PBE0-D3(BJ)/SMD//B3LYP-D4 with no outer waters run on aqueous conversion of [Co(NH3)(H2O)5]²⁺ (octahedral, quartet) to [Co(NH3)(H2O)4]²⁺ (trigonal bipyramidal, quartet), liquid water as the balancing species (remark: not checked against measurements) finished: ΔG°(25 °C) = 14.8 kJ mol⁻¹
r²SCAN+rVV10 run on Si-monolayer-covered Ge(001)-(2×1), H-terminated except at the reaction site, reaction Cl* + H* → HCl(g) (recombinative desorption) with one atom from each of two neighbouring top atoms that aren't dimerised (SiH-Cl and SiH-H), slab model with a 2.56 nm² lateral cell finished: R(Cl-H) in the transition-state geometry, new bond = 1.91 angstrom, R(Si-H) in the transition-state geometry, bond broken = 1.72 angstrom, R(Si-Cl) in the transition-state geometry, bond broken = 3.17 angstrom, lower-bound estimate of the transition structure's imaginary frequency = 600 cm⁻¹
r²SCAN+rVV10 run on OH-terminated amorphous HfO2 (6.7 OH nm⁻²), Al atom (bonded to 3 C, and to O of the surface) of intact adsorbed AlEt3, adsorbate coverage of 0.84 per nm² (remark: one small patch, and a learned potential made the glass) finished: aluminum–carbon bond length = 2.00 angstrom, bond length between adsorbate Al and surface O = 1.89 angstrom, z − z(top heavy atom of the adsorbate-free surface) = 0.3 angstrom
ωB97M-V//ωB97X-D3(BJ) run on gas-phase dissociation GeCl3(Me-amd)⁺ → GeCl2(Me-amd) + Cl⁺, Me-amd: N,N'-dimethylacetamidinato (remark: not checked against measurements) finished: dissociation energy D_0 = 8.42 eV
scalar-relativistic CCSD(T) run on free pair of neutral neon and gold atoms, lowest potential curve found, separated-atom asymptote set to zero (remark: not checked against measurements) finished: interatomic potential at 1.3 Å = 23.89 eV, interatomic potential at 1.4 Å = 15.16 eV, interatomic potential at 1.5 Å = 9.704 eV, interatomic potential at 1.6 Å = 6.299 eV, interatomic potential at 1.8 Å = 2.806 eV, interatomic potential at 2 Å = 1.349 eV
DFT (r2SCAN) run on Σ21 (111) twist grain boundary in diamond-cubic C finished: site-to-nucleus distance of the largest interstitial site = 1.76 angstrom
DFT (r2SCAN) run on the Σ73 (1 1 12)[1-10] symmetric tilt grain boundary in bcc Mo (remark: may depend on the cell's size) finished: nearest-neighbor Mo-Mo distance (shortest) = 2.40 angstrom
CCSD(T)//PBE0-D3(BJ) run on gas-phase reaction BCl2(NEt2) → BCl2 + NEt2 (remark: not checked against measurements) finished: enthalpy of bond dissociation at 298 K = 524.1 kJ mol⁻¹
RPBE-D3(0) on r²SCAN+rVV10 geometries run on single xenon atom on a pristine suspended graphene membrane (remark: r2SCAN+rVV10 missed its lab check on the few such cases measured) finished: ΔE_ads in the physisorption well (negative when bound) = -0.145 eV
r²SCAN ΔSCF run on amorphous In-Ga-Zn-O (In:Ga:Zn = 4:2:3), O atom (of a hydroxyl; neighbours Zn at 1.98 Å (which has 5 O), In at 2.23 Å (5 O), In at 2.38 Å (6 O); H at 0.973 Å; 0.97 Å from the defect) at interstitial H (charge -1; as a hydroxyl; nearest metals Zn at 2.4 Å, In at 2.6 Å, In at 2.6 Å, In at 3.0 Å and In at 3.0 Å) (remark: a learned potential made the glass; it may ionize in a larger cell; metals trap two of the electrons, and in HSE06 such forms are almost never as stable as charge +1; includes a lasting rearrangement of the glass; without the cell's charged background, about 0.2 eV higher per unit of positive charge) finished: O 1s core-level binding energy shift relative to the O average in the defect-free film = 1.25 eV
PBE0-D3(BJ)/SMD//B3LYP-D4 with 12 explicit outer waters run on aqueous equilibrium [Co(SO4)(H2O)5] + SO4²⁻ ⇌ [Co(SO4)2(H2O)4]²⁻ + H2O, ligand, in any protonation state: sulfate (remark: the same calculation in ωB97M-V/SMD missed its lab check; the method's mean absolute error on like measurements is 2.2 log units) finished: binding constant expressed as log10 K at 25 °C = 2.8
G₀W₀@r²SCAN + r²SCAN relaxation energies run on GeSi3 (space group P-4m2), H on Ge's site, an ordered alloy (remark: a less sure level; not converged with the cell's size; not checked against measurements) finished: trap level E_t − E_v (0/-) = 0.80 eV